When NiAs-type TiS is calculated with DFT-PBE, the magnetic moment is 0.00 μB/atom.
When Li₂Zn₂(CO₃)₃ (C2) (ion: Li, by: vacancy, directions: 1) is calculated with r2SCAN (on a learned potential's structures, which DFT didn't relax again where its forces were small, with any size correction from that potential's own relaxations), the migration barrier for Li by vacancies is 0.14 eV.
We ran DFT (r2SCAN) on SnNbS₂ (P-3m1) and found that its magnetic moment is 0.00 μB/atom.
When Sr₂Rh₃Ge (R-3m) is calculated with DFT (r2SCAN), the formation energy is -0.53 eV/atom.
We ran DFT (r2SCAN) on the SrPd₅(10-11) surface (P6/mmm) and found that its surface energy is 1.44 J/m2.
When the bimetallic Pt/Ru(0001) surface subjected to −2% strain at a temperature of 285 °C is calculated with VASP (RPBE), the d-band centre is -2.61 eV, the lowest exchange energy with the second layer is 0.44 eV, the CO adsorption energy is -1.03 eV and the M-CO stretch of atop CO is 504 cm⁻¹.
When Tl3SbTeS2 (P212121) is calculated with r2SCAN with spin-orbit coupling, the spin splitting at the valence edge in r2SCAN is 155 meV, the spin splitting at the conduction edge in r2SCAN is 80 meV, the linear coefficient of the conduction edge's spin splitting in r2SCAN is 0.90 eV Å, the share of Rashba's pattern in the conduction edge's spins in r2SCAN is 0.0 % and the share of the conduction edge's spins on one axis in r2SCAN is 100 %.
When Al₃InAs₄/AlGaAsSb (anion first, ε = +1% in AlGaAsSb) is calculated with DFT-PBEsol, the size of the barrier's strain is 3.15 %.